DFT results

Crystal; Symmetry; Case; Functional; Calculated Eg [eV]
TaTiSi4; F222; P = 16 GPa; PBE; 0.0
Y2Te2S; -; nanosheet, cell parameters taken from Bi2Te2S; HSE06; 1.6